Simulation summary

Formula, Case, Theory, Remark, Surface stress along the cell's 5.19 Å edge (positive if tensile) [N/m], Surface stress perpendicular to the cell's 5.19 Å edge (positive if tensile) [N/m], Magnitude of the shear surface stress along the cell's 5.19 Å edge [N/m]
"free-standing HfO2 slab (parent phase: tetragonal P42/nmc, orientation: (110), cation layers: 6)", "orientation referred to a 3.6 Å × 3.6 Å × 5.2 Å cell, in-plane strain ε_xx = ε_yy = +3%, uncovered faces, symmetry kept fixed", r2SCAN+rVV10, not checked against measurements; keeps its phase only while its symmetry is held, 3.59, 7.08, 0.01
"wurtzite GaN (11-20) slab model (space group P63mc, 10 cation layers, no substrate)", after adsorption of 1 HF per 29 Å² on each of the two surfaces, r2SCAN+rVV10, not checked against measurements, -0.36, -1.09, 0.21